WMoO6 [Fm-3m] by PW91 -> lowest q = 0 optical phonon frequency ν_opt (minus sign if imaginary) -699.1 cm-1
Li3As [I4/mmm], keeping the Li3Sb lattice by DFT (PBEsol) -> lowest q = 0 optical phonon frequency ν_opt (minus sign if imaginary) 107.3 cm-1